{"formula": "initially bare Si(100), with buckled dimers (p(2×2)), then modified (added H: 8.5 per nm²)", "case": "recoil ejection of SiH2 from the surface, kick along the outward normal to the group SiH2 as a whole, which has 2 Si-Si bonds to the surface and whose Si lies 1.28 Å below the highest atom, 1.18 nm² cell at 0 K", "xc": "r²SCAN molecular dynamics", "remark": "not checked against measurements", "outward kinetic energy left to the SiH2 once it has escaped (estimated after a recoil of 6.302 eV) [eV]": 0.14, "outward kinetic energy left to the SiH2 once it has escaped (estimated after a recoil of 6.649 eV) [eV]": 0.61, "outward kinetic energy left to the SiH2 once it has escaped (estimated after a recoil of 6.836 eV) [eV]": 0.55, "outward kinetic energy left to the SiH2 once it has escaped (estimated after a recoil of 7.415 eV) [eV]": 1.56}
{"formula": "glassy LaAlO3", "case": "reaction Al-O + H2 → Al-H + H-O of one molecule with one Al-O bond, single site picked for low TS energy, d(Al–O) = 1.76 Å, attacked Al coordination 4 O, leaving O coordination 1 Al + 3 La, angles to the bond at that O = 84°, 123°, 131°", "xc": "rev-vdW-DF2 on r²SCAN+rVV10 geometries", "remark": "barely checked against measurements; a learned potential made the glass; other bonds change too; probably about 0.2 eV too low, to judge by coupled cluster on molecules; the search is unsure in glasses with a metal; the attacked bond doesn't fully break; a higher saddle may lie on the way", "transition-state energy (relative to the free gas and the empty glass) [eV]": 1.16}
{"formula": "ScAl2", "sg": "Fd-3m", "case": "free-standing 2.84 nm thick (111) film, conduction along [10-1] at 300 K, partitioned by atomic-sphere projection weights, slab of 25 atomic layers cleaved to leave Al 1.64 Å above the underlying Sc plane on each face", "xc": "r²SCAN", "share of the ballistic conductance (layer 13 from the top, Al) [%]": 1.9}
{"formula": "gas-phase dissociative electron attachment e⁻ + ScH(NMe2)2 → ScH(NMe2)⁻ + NMe2", "xc": "B2GP-PLYP-D3(BJ)//ωB97X-D3(BJ)", "remark": "not checked against measurements", "thermochemical threshold energy at 0 K [eV]": 3.33}